Calculated properties

| Formula | Space group | System | Theory | Result |
|---|---|---|---|---|
| trigonal MoNbCN | No. 156 | Hf_Nb, 1 in 9 | DFT-PBE | lattice constant a 2.942 Å; lattice constant c 5.781 Å; mean distance from the doped site to its 6 nearest neighbours 2.274 Å; change in volume per atom 0.692 % |
| IrPtGeSi | Pm | Al substituting for Si (next to 2 Ge, 2 Ir and 4 Pt), 25% Al | r2SCAN+rVV10 | density of states within about 0.4 eV of the Fermi level 0.212 states/eV per atom |
| CsRbCaZnBr6 | F-43m | - | PBEsol+U | calculated band gap 2.4 eV |
| Al3NAs2 | I-4m2 | O substituting for As, 1 in 10 | DFT-PBEsol | calculated widest gap near the Fermi level 0.439 eV; calculated gap between filled and empty levels 0.000 eV |